Computed values

At the WC level, Rb2SeCl4IBr in I4mm (remark: doubtful: it includes the strain energy of another functional's geometry) shows a ΔH_mix relative to Rb2SeCl4Br2 (I4/mmm) and Rb2SeCl4I2 (I4/mmm) of 3.476 meV/atom.